Formula; Space group; System; Functional; Remark; Result; lab value
Cs2CdGeI6; No. 6; -; HSE06; -; calculated band gap 1.06 eV; -
CuAuO2; No. 166; -; r2SCAN; -; volume 11.8 A^3/atom; -
HoAu3; No. 194; -; r2SCAN; 4f levels left out; calculated band gap 0.00 eV; -
Rb2LiMoCl6; No. 187; -; r2SCAN; -; volume 26.4 A^3/atom; -
NaLa6FeI12; No. 148; -; r2SCAN+rVV10; -; "maximum atomic magnetic moment μ_max 1.45 Bohr magnetons; saturation magnetic polarisation J_s 0.00 T; E(lowest non-FM order) − E(FM) -17 meV per magnetic atom"; -
Li2CoO3; No. 70; -; HSE06; -; mass density 4.26 g/cm^3; -
manganese ferrite; No. 82; -; r2SCAN+U; -; enthalpy of formation -1.68 eV atom⁻¹; MnFe2O4 (Fd-3m): formation enthalpy -1226.3 kJ/mol (298 K)
Li2Mn3CuP3; P4/nmm; transition: Néel; PBE+U linear response; -; Weiss temperature from linear-response exchange parameters -2025 K; -
CoMnI4; P2221; -; r2SCAN+U; -; "largest altermagnetic splitting between spin-up and spin-down bands 0.14 eV; average AM spin splitting 0.016 eV; energy of the lowest non-altermagnetic order relative to the lowest altermagnetic order 6.8 meV per magnetic atom"; -
Ti3Co3BP2; No. 189; -; r2SCAN; -; incompressibility 210 GPa; -
Lu2Mn2FeGaSi4; No. 128; -; r2SCAN; -; calculated band gap 0.00 eV; -
BeAl2C2; No. 122; -; r2SCAN; -; calculated band gap 1.01 eV; -
DyAuSi; No. 186; -; r2SCAN; -; dysprosium d-orbital projected density of states at the Fermi energy 0.76 per eV per Dy atom; -
Li3CuB2; No. 156; -; r2SCAN; -; enthalpy of formation -0.03 eV atom⁻¹; -
MgZnTi2O6; No. 148; -; r2SCAN; -; first-step silicon uptake by weight of starting material 5.0 %; -
YHfCu2In; No. 136; -; r2SCAN; -; "mass density 8.88 g/cm^3; energy relative to competing phases 29 meV/atom; cohesion energy 4.47 eV atom⁻¹; DOS at the Fermi level 0.33 per eV per atom"; -
ZnIn2Te4; I-4; -; HSE06; -; calculated minimum direct band gap 1.69 eV; smallest direct gap 1.87 eV (reflectivity)
LiVFeSi; No. 216; -; r2SCAN; -; incompressibility 189 GPa; -
cesium peroxide; No. 71; -; HSE06; -; calculated band gap 3.14 eV; -
K2Mn(SeO3)2; No. 166; -; r2SCAN+U; -; enthalpy of formation -1.61 eV atom⁻¹; -
Th3SiC; No. 63; -; r2SCAN; -; enthalpy of formation -0.49 eV atom⁻¹; -
Lu2Be2O5; No. 15; -; HSE06; -; calculated band gap 5.99 eV; -
W3ReB4; Amm2; -; r2SCAN; -; "shear modulus of elasticity 187 GPa; Young modulus 479 GPa"; -
Dy2AuCd2Ge3; No. 194; -; r2SCAN; -; "mass density 9.01 g/cm^3; DOS at the Fermi level 0.24 per eV per atom"; -